Formula; Space group; System; lab value; Functional; Result
Sr2Hf3Te2; I4/mmm; -; -; r2SCAN; "shear modulus μ 25 GPa; Young's modulus E 63 GPa"
BaSc4Ru2Sb(0 1 0); Cmcm; -; -; r2SCAN+rVV10; vacuum work function 2.10 eV
WTeSe(1 0 0); Pnnm; -; -; r2SCAN+rVV10; ionization potential 4.97 eV
Sm2O3; P-3m1; -; Sm2O3 (phase not stated): density = 7.11 g/cm³; r2SCAN; "density 7.89 g/cm3; E_hull (compound itself excluded from the hull) 18 meV/atom"
PaGe; P6_3/mmc; -; -; r2SCAN; "max. atomic moment 0.33 μB; spontaneous magnetization 0.00 T; magnitude of the spin polarisation P at the Fermi energy 0.00 %; FM stabilisation energy against the most favourable competing order -11 meV per magnetic atom"
Sr19O18(O2)2; P4/mmm; -; -; r2SCAN; V/N 16.8 Å³/atom
CuAu-I In0.5Al0.5As; -; -; -; HSE06; ΔE_f -0.47 eV per atom
PbMg3Ti4O12; R-3; -; -; G0W0 with spin-orbit coupling; calculated bandgap energy 4.78 eV
TiSi39C40; Pm; (010) surface; -; r2SCAN; E_ad (intact CH4, r2SCAN) -0.09 eV
SiN (silicon mononitride); P6_3/mmc; -; -; r2SCAN; bulk modulus B 84 GPa
Th3Ni4Sb4; I-42m; -; -; r2SCAN; net magnetic moment μ 0.00 μB per atom
GaSbO4 (gallium antimonate); P2_1/c; (0 1 1) surface; -; band alignment in G0W0 (on r2SCAN's bands); "G₀W₀ ionisation potential (IP) 9.63 eV; E_vac − E_CBM (G0W0, most stable face) 5.88 eV"